crystal & case & method & remark & result \\
\hline
low-quartz SiO2 (0001) surface covered with geminal silanols at 9.7 OH groups per nm² & etch step (*O)2SiF2 + ClF3(g) → (*O)SiF3 + *OClF2 (ClF3 breaking the Si-O back bond), supercell cross-section 1.44 nm² & r²SCAN+rVV10 & this method missed its lab check on barriers; a lower path may exist & E(TS) − E(adsorbed reactants) 1.42 eV; TS energy relative to isolated reactants 0.78 eV; reverse barrier 0.51 eV; effective activation energy E_a,eff (greatest rise from any state to any later state) 1.42 eV \\
H/Si(111) at a coverage of one H on every top-layer Si atom & etch step (*Si)2SiI2 + I2(g) → (*Si)SiI3 + *SiI (I2 breaking the Si-Si back bond; once the site has reacted with 1 HI), supercell cross-section 1.15 nm² & rev-vdW-DF2//r²SCAN+rVV10 & r2SCAN+rVV10 missed its lab check on barriers; a lower path may exist; other bonds change too; the saddle covers only part of the step & E(TS) − E(adsorbed reactants) 1.86 eV; TS energy relative to isolated reactants 1.22 eV; energy barrier for the reverse reaction, starting from an intermediate 0.17 eV; effective activation energy E_a,eff (greatest rise from any state to any later state) 1.86 eV \\
Ge(001)-(2×1) with all other surface sites capped by Cl & reaction C2H4(g) → C2H4* (addition to dangling bonds; one C atom bonds to each site) at the two atoms of one dimer (bare Ge and bare Ge), periodic surface cell, 2.56 nm² & HSE06-D3(BJ)//r²SCAN+rVV10 & r2SCAN+rVV10 missed its lab check on barriers & surface reaction barrier from the adsorbed reactant, E_act 0.35 eV; E_TS relative to separated reactants -0.77 eV; reverse barrier 1.02 eV \\